Computed values

According to r2SCAN ΔSCF on r2SCAN+rVV10 geometries, an N atom (bonded to 2 C and Ti; one of 2 alike) of intact adsorbed Ti(NMe2)4 on bare Al(111) slab (adsorbate coverage of 0.91 per nm²) (remark: its lab check passed, but had no case like this; partly dissociated, with a bond stretched by over 18%; the hole is probably overscreened in this small cell) has a core-level N 1s binding energy (from the Fermi level, calibrated to one measured line) of 398.36 eV.
According to HSE06 ΔSCF on r2SCAN+rVV10 geometries, an N atom (bonded to 2 C and Zr, and to Ge of the surface; one of 2 alike) of intact adsorbed Zr(NMe2)4 on adsorbate-free Ge(100) with buckled Ge-Ge dimers in a p(2×2) arrangement (adsorbate coverage of 0.78 per nm²) (remark: its lab check passed, but had no case like this) has a core-level N 1s binding energy (from the vacuum level of the adsorbate-free surface, calibrated to one measured line) of 403.71 eV.